Calculated properties

Calculations on Sc2SiGeSe6 [R3] with rVV10 (remark: without LO-TO splitting) yield a highest Γ-point phonon frequency of 428 1/cm.
With hybrid DFT (HSE06), we obtain for Hf4Au4InGa3 [P-43m] (remark: without LO-TO splitting) a highest Γ-point phonon frequency of 193 1/cm.
Calculations on Pt₅Se₆Te₄ [No. 156] (P = 1 GPa) with rVV10 (remark: without LO-TO splitting) yield a highest Γ-point phonon frequency of 190 1/cm.
With DFT (r2SCAN), we obtain for YPdAs [No. 216] (remark: without LO-TO splitting) a highest Γ-point phonon frequency of 186 1/cm.